DFT results

non-crystalline InGaZnO4, O atom (bonded to 1 In, 1 Ga and 2 Zn; 3.55 Å from the defect) at interstitial H (charge -1; as H on metal; nearest metals Ga at 1.6 Å, Ga at 2.6 Å, In at 2.7 Å, Zn at 2.9 Å and Ga at 3.0 Å) by DFT (r2SCAN) (remark: such values missed their lab check; a learned potential made the glass; usually not the lowest form at this charge) -> quadrupole coupling C_Q of ¹⁷O 3.69 MHz, field-gradient asymmetry η 0.45